{"formula": "CsMoO8ScW", "sg": "P3m1", "xc": "PBE", "formation energy [eV/atom]": -2.5}
{"formula": "Hg5SeTe4", "sg": "R3m", "xc": "PBE", "remark": "doubtful: it includes the strain energy of another functional's geometry", "formation energy [eV/atom]": -0.1}
{"formula": "AsGaNSb", "sg": "Pmm2", "xc": "PBE", "formation energy [eV/atom]": 0.2}
{"formula": "BC2Tl2", "sg": "I4/mmm", "xc": "PET-MAD-S 1.6 (machine-learned potential)", "formation energy [eV/atom]": 1.1}
{"formula": "PbSi5C6", "sg": "P3m1", "xc": "PBE+D3(BJ)", "remark": "doubtful: it includes the strain energy of another functional's geometry", "formation energy [eV/atom]": 0.1}
{"formula": "AlO3Y", "sg": "R-3c", "xc": "SevenNet-l3i5 (machine-learned potential)", "formation energy [eV/atom]": -3.3, "experiment": "AlO3Y (perovskite, Pnma): formation enthalpy = -1813.4 kJ/mol (298 K)"}
{"formula": "GaIn2N3", "sg": "Cc", "xc": "revPBE", "remark": "doubtful: it includes the strain energy of another functional's geometry", "formation energy [eV/atom]": 0.0}
{"formula": "quartz-type GeO2", "xc": "r2SCAN", "remark": "doubtful: it includes the strain energy of another functional's geometry", "formation energy [eV/atom]": -1.7, "experiment": "formation enthalpy = -537.6 kJ/mol (hexagonal)"}
{"formula": "Ge4Si3Ta", "sg": "P-43m", "xc": "PBE", "formation energy [eV/atom]": 0.4}
{"formula": "Ta2MoGa", "sg": "Fm-3m", "xc": "LDA", "formation energy [eV/atom]": 0.0}
{"formula": "Mo6IrAu", "sg": "Pm-3", "xc": "PET-OMAD-S (machine-learned potential)", "formation energy [eV/atom]": 0.0}
{"formula": "Hg7SSeTe5", "sg": "Cm", "xc": "WC", "formation energy [eV/atom]": -0.2}
{"formula": "chalcopyrite InLiSe2", "sg": "I-42d", "xc": "PBE+D3(BJ)", "remark": "doubtful: it includes the strain energy of another functional's geometry", "formation energy [eV/atom]": -0.9}
{"formula": "BiInNi4", "sg": "P-6m2", "xc": "SCAN", "remark": "doubtful: it includes the strain energy of another functional's geometry", "formation energy [eV/atom]": 0.2}
{"formula": "S3SnSr", "sg": "P63mc", "xc": "PBEsol+D3(BJ)", "remark": "doubtful: it includes the strain energy of another functional's geometry", "formation energy [eV/atom]": -1.1}
{"formula": "rutile SnO2", "sg": "P42/mnm", "xc": "SevenNet-l3i5 (machine-learned potential)", "formation energy [eV/atom]": -1.6, "experiment": "formation enthalpy = -577.6 kJ/mol, or -1.995 eV/atom (298 K)"}